Computed values

HSE06-D3(BJ)//r2SCAN+rVV10 gives the reaction O-H* + HfCp2Cl2 → O-Hf(C5H5)2Cl* + HCl (HfCp2Cl2 = dichlorobis(cyclopentadienyl)hafnium) at a full inhibitor layer of (dimethylamino)trimethylsilane (bound by SiMe3(NMe2) + H* → SiC3H9* + C2H7N; 2.5 per nm²), less one molecule per cell, on OH-terminated amorphous HfO$_{2}$ (6.7 OH nm⁻²) (1.19 nm² supercell) (remark: not checked against measurements; from a constrained structure, not a true saddle; one patch of a glass that a learned potential made) a ΔE‡ relative to the separated reactants of 0.23 eV, an activation barrier from the adsorbed state of 1.57 eV and a ΔE$_{TS}$, inhibited minus uninhibited surface, each at its best site of 1.03 eV.